Simulation summary

We ran r2SCAN on LaYPd (space group P2₁/c, monoclinic) and found that its bulk modulus is 49 GPa.
When Y₅Bi₄Sb (space group Immm, orthorhombic) is calculated with r²SCAN+rVV10, the bulk modulus is 62 GPa.
We ran r2SCAN on La₈CuZn₂ (space group C2/m, monoclinic) and found that its bulk modulus is 35 GPa.
We ran r2SCAN on Co2GaGe (space group Fm-3m) and found that its bulk modulus is 182 GPa.
We ran r2SCAN on Ca2YInO (space group P4/mmm) and found that its bulk modulus is 67 GPa.
When Mg₃Ni₄P₄ (space group Immm, orthorhombic) is calculated with r2SCAN, the bulk modulus is 139 GPa.
We ran r2SCAN on K₂CdAu₄S₄ (space group Ibam, orthorhombic) and found that its bulk modulus is 32 GPa.
When Ba₂AgO₄ (space group I4/mmm, tetragonal) is calculated with r2SCAN, the bulk modulus is 101 GPa.
When SrTm₂O₄ (space group Pnma, orthorhombic) is calculated with r2SCAN, the bulk modulus is 135 GPa.
When La₅Y₃P₈ (space group R3̄m, rhombohedral) is calculated with r²SCAN+rVV10, the bulk modulus is 82 GPa.
We ran r2SCAN on NiGe₃P₄ (space group I4̄2m, tetragonal) and found that its bulk modulus is 92 GPa.
When YAgZn₃ (space group Cmcm, orthorhombic) is calculated with r2SCAN, the bulk modulus is 86 GPa.
When ScCoCuIn (space group F4̄3m, cubic) is calculated with r2SCAN, the bulk modulus is 108 GPa.
We ran r2SCAN on GdAuAs2 (space group Pnma) and found that its bulk modulus is 78 GPa.
When CuTaS₃ (space group Pnma, orthorhombic) is calculated with r2SCAN, the bulk modulus is 49 GPa.
When C₄H₅N₃I₂ (space group P1̄, triclinic) is calculated with r²SCAN+rVV10, the bulk modulus is 12 GPa.